| Compound | Symmetry | Case | Theory | Result |
|---|---|---|---|---|
| AlB2-type MnB2 | P6/mmm | Y substituting for Mn, 1 in 8 | HSE06 | mean density of states in a window of roughly ±0.4 eV centred on EF 0.136 states/eV per atom; spin polarization ratio near the Fermi energy 7.60 %; M_tot per cell 2.563 Bohr magnetons; highest spin moment of any atom 3.994 Bohr magnetons |
| magnesium gallium nitride Mg6Ga5N | #167 | Si_Ga center (10-fold site), 1/10 substitution | r2SCAN+SOC | ΔE_sub 0.70 eV |
| V4AuAlC2 | P-6m2 | (11-20) surface, 7.2 Å film | PBEsol | specific surface energy 3.04 J/m² |
| AuSnBi | F-43m | (110) surface, 7.2 Å film | r2SCAN+SOC | specific surface energy 0.34 J/m² |